{"formula": "amorphous InGaZnO4 of low density (5.53 g/cm³)", "case": "O atom (bonded to 1 In, 1 Ga and 2 Zn at 1.85 to 2.14 Å), defect-free, quenched sample 3", "xc": "LAK on r2SCAN geometries", "remark": "such values missed their lab check; a learned potential made the glass", "¹⁷O quadrupole coupling C_Q (eQV_zz/h) [MHz]": -1.89}
{"formula": "extra O atom at an interstitial site near the amorphous SiO2/amorphous InGaZnO4 interface", "case": "0.4 Å into the amorphous InGaZnO4 from interface 2, bonded to 1 O + 1 Si at charge +1, bonded to 1 Si + 1 Zn at charge -2", "xc": "HSE", "remark": "one site in one model; a metastable level; the defect moves or rebonds away from this site; not converged with the cell's size; this method missed its lab check; includes rebonding", "unrelaxed trap level (-1 → -2, initial-state geometry) above the valence band top of amorphous InGaZnO4 [eV]": 3.17, "E(q = -2, geometry of q = -1) − E(q = -2, relaxed geometry) [eV]": 1.75, "unrelaxed trap level (-2 → -1, initial-state geometry) above the valence band top of amorphous InGaZnO4 [eV]": 0.28, "E(q = -1, geometry of q = -2) − E(q = -1, relaxed geometry) [eV]": 1.13, "mass-weighted displacement ΔQ between charge states -1 and -2 [amu^½ Å]": 11.0}
{"formula": "gas-phase dissociation SF4Br⁺ (in loosely held pieces) → SF4 + Br⁺", "xc": "ωB97M-V//ωB97X-D3(BJ)", "remark": "not checked against measurements", "D(0 K) [eV]": 2.42}
{"formula": "aqueous conversion of [Cd(HO2)2(H2O)4] (octahedral, singlet, ligand bound by 2 O, protonated at O ×2) to [Cd(HO2)2(H2O)3] (square pyramidal, singlet, ligand bound by 2 O, protonated at O ×2)", "case": "balanced by liquid water; ligand, in any protonation state: peroxide", "xc": "PBE0-D3(BJ)/SMD//B3LYP-D4 with no outer waters", "remark": "not checked against measurements", "standard free energy change ΔG° at 25 °C [kJ/mol]": -10.0}
{"formula": "1T-HfS2", "case": "carbon-on-sulfur substitution (C_{S}), atoms exchanged with reservoirs of the pure elements", "xc": "HSE", "remark": "not checked against measurements", "formation energy for E_F in the middle of the band gap [eV]": 5.19, "equilibrium charge state for a mid-gap Fermi level [e]": -2, "E_f(q = +2, E_F = E_VBM) [eV]": 3.94, "E_f(q = +1, E_F = E_VBM) [eV]": 4.67, "E_f(q = 0, E_F = E_VBM) [eV]": 5.42, "E_f(q = -2, E_F = E_VBM) [eV]": 7.03}
{"formula": "Si0.5Ge0.5(100)-(2×1), with one H on each dimer atom, then modified (added HF: 1.6 per nm²)", "case": "recoil ejection of SiF2 from the surface, kick along the outward normal to the group SiF2 as a whole, which has 1 Si-Si and 1 Si-Ge bonds to the surface and whose Si lies 1.45 Å below the highest atom, 1.22 nm² cell at 0 K, one trajectory after a recoil of 4.909 eV", "xc": "r2SCAN molecular dynamics", "peak restoring force on the SiF2 group [eV/Å]": 3.29, "SiF2 displacement along the outward normal at peak force [Å]": 1.01, "polar emission angle of SiF2 on clearing the surface [°]": 6, "translational kinetic energy of SiF2 parallel to the surface at the moment of escape [eV]": 0.00, "rotational and vibrational kinetic energy of SiF2 on leaving the surface [eV]": 0.16, "kinetic energy E_k of the slab as the SiF2 comes free of the surface [eV]": 0.76}
{"formula": "gas-phase electron-impact dissociative ionization e + BiOF → BiF⁺ + O + 2e", "xc": "PBE0-D3(BJ)//ωB97X-D3(BJ)", "remark": "not checked against measurements", "thermochemical onset at 0 K [eV]": 11.86}
{"formula": "thermal ALD of Ir on Ir(211) from Ir(acetylacetonate)(CO)2, followed by O3", "case": "doses: 10 Pa for 2 s then 100 Pa for 10 s, with 5 s purges, acac: acetylacetonate", "xc": "a mean-field microkinetic model on r2SCAN+rVV10//rev-vdW-DF2 (worse than guessing on published processes)", "remark": "this model missed its lab check; every site acts as a step edge in the model; the precursor already loosens a ligand as it lands; the model has no sink for the precursor's carbon, so any that stays limits growth; self-limited growth", "net Ir loading per cycle at T = 200 °C [atoms/nm²]": 3.5, "net Ir loading per cycle at T = 300 °C [atoms/nm²]": 4.9, "net Ir loading per cycle at T = 400 °C [atoms/nm²]": 7.3}
{"formula": "layered hexagonal Al0.83Sc0.17N doped with 16.7 cat% Ga, held flat", "case": "cell and ions relaxed to zero stress, single Al32Sc8Ga8N48 SQS cell", "xc": "r2SCAN+rVV10", "remark": "not checked against measurements", "relative energy with respect to the wurtzite phase [meV per formula unit]": 204.0}
{"formula": "amorphous Si3N4 with 4.3 NH2 and 4.3 NH per nm²", "case": "tricarbonyl(trimethylenemethane)ruthenium adsorbed on a full inhibitor layer of trichloro(propyl)silane (bound by Si(nPr)Cl3 + H* → SiC3H7Cl2* + HCl; 2.6 per nm²), less one molecule per cell,, 1.16 nm² cell", "xc": "transition-state theory on ωB97M-V//r2SCAN+rVV10", "remark": "not checked against measurements; one patch of a glass that a learned potential made; the slab has a lower form; with estimated vibrations", "log10 of the rate coefficient for molecular desorption in s⁻¹ at 150 °C": 12.1}
{"formula": "Y-doped wurtzite AlN with Y on 16.7% of cation sites", "case": "(0001) epitaxial film, +1% biaxial strain, alloy modeled by one Al40Y8N48 SQS", "xc": "r2SCAN+rVV10", "effective CN of Al": 4.0, "d_mean(Al), bond length [Å]": 1.915, "effective CN of Y": 4.1, "d_mean(Y), bond length [Å]": 2.219, "effective CN of N": 3.7, "d_mean(N), bond length [Å]": 1.933}
{"formula": "hexagonal Zr5Sn3", "sg": "P6_3/mcm, #193", "case": "after r2SCAN structural relaxation", "xc": "LAK + Boltzmann transport with a constant mean free path", "remark": "the same calculation in r2SCAN missed its lab check; a component's sign depends on the scattering that is assumed", "normal Hall coefficient at 295 K (low field along a, negative for n-type conduction) [×10⁻¹⁰ m³/C]": -0.558, "low-field ordinary Hall coefficient R_H at 295 K for B ∥ c [×10⁻¹⁰ m³/C]": 9.20, "ordinary R_H at 295 K (low-field limit, directional average, negative if electron-like) [×10⁻¹⁰ m³/C]": 2.69}
{"formula": "C", "sg": "Fd-3m", "case": "Ru on C's site, in its lowest form at each charge", "xc": "HSE", "minimum principal component of the elastic dipole tensor, charge state +1, Fermi level at the valence band maximum (positive for expansion) [eV]": 33.4, "second-largest principal value of the elastic dipole tensor P_ij at q = +1 with the Fermi level at the valence band edge (positive sign for expansion) [eV]": 33.4, "largest principal value of the elastic dipole tensor in charge state +1 with the Fermi level at the VBM (positive for lattice expansion) [eV]": 40.3}
{"formula": "amorphous oxide with a metal composition of In:Ga:Zn = 3:2:1", "case": "O atom (neighbours Ga at 1.83 Å (which has 4 O), Ga at 1.85 Å (4 O), Ga at 1.95 Å (5 O); 2.42 Å from the defect) at an O vacancy holding one H (charge +1; as H on metal; the missing O was bonded to 2 In and 2 Ga; nearest metals In at 2.0 Å, Ga at 2.3 Å, In at 2.3 Å, Ga at 2.4 Å and In at 2.9 Å)", "xc": "HSE06 on r2SCAN geometries", "remark": "such values missed their lab check; a learned potential made the glass", "¹⁷O quadrupole coupling C_Q (eQV_zz/h) [MHz]": 5.75, "asymmetry η_Q of the quadrupole coupling tensor": 0.40}
{"formula": "the Σ25 (534)[11-2] symmetric tilt grain boundary in bcc Fe", "xc": "GGA-PBEsol", "remark": "not checked against measurements; the boundary has opposed moments; the cleaved cell has opposed moments", "work of separation [J/m²]": 4.86}
{"formula": "RuO4 molecule adsorbed on an amorphous Si2N2O surface bearing 1.7 NH2, 3.4 OH and 3.4 NH per square nanometer", "case": "molecularly adsorbed at 0.85 per nm²", "xc": "HSE06-D3//r2SCAN+rVV10", "remark": "not checked against measurements; the gap nearly closes, so it's sensitive to the cell and method; one small patch, and a learned potential made the glass; the surface is metastable, as it has a lower form; at best metastable, as a reacted form is lower in r2SCAN+rVV10", "adsorption energy E_ads (negative = exothermic) [eV]": -0.55}
{"formula": "Mg-doped Σ5 (210)[001] symmetric tilt grain boundary in fcc Cu", "case": "substituted for Cu, areal solute concentration 1.17 atoms/nm²", "xc": "r²SCAN", "shortest magnesium-copper distance [Å]": 2.67, "QTAIM (Bader) atomic charge of the Mg solute [e]": 1.58, "Δδ_n (normal expansion, relative to clean GB) [Å]": 0.08}
{"formula": "cubic BN", "case": "germanium-on-boron substitution (Ge_{B}), defects of charge +1 at 1 × 10²⁰ cm⁻³, no scattering by free electrons or holes", "xc": "PBEsol (partly with r2SCAN force constants) + T-matrix and Boltzmann transport", "remark": "the same calculation in r2SCAN missed its lab check on dopants that give free carriers; the defect's scattering is probably a little low; from a small supercell, whose images affect the defect strongly", "reduction in lattice thermal conductivity at 300 K [%]": 59, "thermal resistivity increment ΔW (300 K) [m K/kW]": 1.6}
{"formula": "NH3-induced splitting of the Si–N bond in a water-solvated silicon nitride cluster (Si(NHSiH3)2F-NHSiH3)", "case": "associative pathway, 3 additional explicit waters, etchant concentration 1 mol/L", "xc": "ωB97M-V/SMD//B3LYP-D4", "remark": "this method missed its lab check", "electronic energy of the pre-reaction complex with respect to the separated reactants [kJ/mol]": -26.8, "TS1 electronic energy relative to infinitely separated reactants (Si-O bond forming, H transferring) [kJ/mol]": -8.0, "electronic energy of the first intermediate (adduct) relative to the separated reactants [kJ/mol]": -58.1, "electronic energy ΔE of the second TS (transfer of H) measured from the separated reactants [kJ/mol]": -24.9, "INT2 (adduct) electronic energy relative to infinitely separated reactants [kJ/mol]": -61.2, "electronic energy of transition state 3, where the silicon–nitrogen bond forms, relative to infinitely separated reactants [kJ/mol]": -2.1}
{"formula": "B-Ta2O5", "case": "copper-on-tantalum substitution (Cu_{Ta})", "xc": "r²SCAN", "Cu–O nearest-neighbour bond length for charge +3 [Å]": 1.87, "distance of the Cu atom from the lattice site, charge +3 [Å]": 0.55, "Cu–O nearest-neighbour bond length for charge +1 [Å]": 1.80, "distance of the Cu atom from the lattice site, charge +1 [Å]": 0.45, "Cu–O nearest-neighbour bond length for charge -3 [Å]": 1.90, "distance of the Cu atom from the lattice site, charge -3 [Å]": 0.09}
{"formula": "a Si dangling bond (backed by two Si and one O) near the interface of HfSiO4 on Si(001)", "case": "0.6 Å into the Si from interface 2, the lower (001) face of Si against HfSiO4, Fermi level at the VBM of Si, against H2 molecules", "xc": "r²SCAN", "remark": "one site in one model; not checked against measurements", "defect formation energy at charge +1, measured from the H-passivated configuration of the site [eV]": 1.08, "defect formation energy at charge 0, measured from the H-passivated configuration of the site [eV]": 1.17}
{"formula": "amorphous Nb2O5", "case": "one H2 molecule, at one cell's bottleneck, in a ring of 6 Nb and 6 O atoms, centred 2.01 Å from the nearest atom of the undisturbed glass, closest contact H to O 2.27 Å", "xc": "r2SCAN+rVV10", "remark": "a learned potential made the glass; bonds of the glass change", "hop length [Å]": 3.7, "maximum net displacement of a glass atom in the jump over the barrier [Å]": 0.6, "diffusion barrier of that individual hop from its less stable site, with coarser settings [eV]": 0.12, "diffusion barrier of that individual hop from its more stable site, with coarser settings [eV]": 0.28}
{"formula": "a-In2O3", "case": "O atom (bonded to 4 In at 2.15 to 2.60 Å), defect-free, melt-quenched sample 1", "xc": "HSE06 on r2SCAN geometries", "remark": "such values missed their lab check; a learned potential made the glass", "¹⁷O quadrupole coupling C_Q (eQV_zz/h) [MHz]": 3.62}
{"formula": "tBuNH2 adsorbed on bare RuAl(110)", "case": "molecularly adsorbed at 1.00 per nm²", "xc": "vdW-DF2", "min. d(N–Ru), adsorbate N to surface Ru [Å]": 2.40}